DFT results

[DFT-r2SCAN] MgHfS3 (R-3): net magnetic moment μ = 0.0 μB/atom
[r²SCAN+D3] NaBaAsS3 (P-3): net magnetic moment μ = 0.0 μB/atom
[DFT-r2SCAN] KLaPt2O6 (Pmn21): net magnetic moment μ = 0.0 μB/atom
[DFT-r2SCAN] iridium silicide (Ir9Si5) (P-3m1): net magnetic moment μ = 0.0 μB/atom
[DFT-r2SCAN] Ti4Zn2N (Fd-3m): net magnetic moment μ = 0.0 μB/atom
[DFT-PBEsol] rock-salt ZrC (Fm-3m): net magnetic moment μ = 0.0 μB/atom
[DFT-r2SCAN] Mg-Hf-Ti-Pt compound Mg3Hf2TiPt6 (I4/mmm): net magnetic moment μ = 0.0 μB/atom
[DFT-r2SCAN] Li-Mg-Ga compound LiMg6Ga3 (P63mc): net magnetic moment μ = 0.0 μB/atom